Calculated properties

According to DFT (PBEsol), half-Heusler CaAuBi has a near-Fermi-level density of states (DOS, window half-width ≈ 0.2 eV) of 0.124 states/eV per atom.
According to DFT-LDA, CrAl (space group Imma) has a near-Fermi-level density of states (DOS, window half-width ≈ 0.4 eV) of 0.762 states/eV per atom.
At the HSE06 hybrid DFT level, Ge1 Rh2 Si1 Zn4 (space group P-6m2) shows a near-Fermi-level density of states (DOS, window half-width ≈ 0.2 eV) of 0.162 states/eV per atom.
According to WC, zinc substituting for aluminum (Zn_Al) in Al1 B2 (space group P6/mmm) (1 in 8) has a near-Fermi-level density of states (DOS, window half-width ≈ 0.4 eV) of 0.127 states/eV per atom.
According to DFT (PBEsol), Ge4 S2 Se1 Te1 (space group Pm) (remark: doubtful) has an optical reflectivity at a wavelength of 589 nm of 64.89 %, an index of refraction at 589 nm of 3.830 and an imaginary refractive index (589 nm) of 4.506.
According to optPBE-vdW, a (100)-oriented Mn1 O6 Sr2 Te1 surface (space group I4/m) (11.2 Å film) (remark: not the ground state) has a largest local spin magnetic moment μ_spin of 3.531 μB.
According to r2SCAN meta-GGA, Cd substituting for Al (9-fold site) in Ti6Rh7Al16 (space group Fm-3m) (1 in 16) has a ΔE_sub of 2.13 eV.
At the mBEEF level, Cl substituting for B in TaB (space group Cmcm) (7.14% Cl) shows a near-Fermi-level density of states (DOS, window half-width ≈ 0.4 eV) of 0.278 states/eV per atom.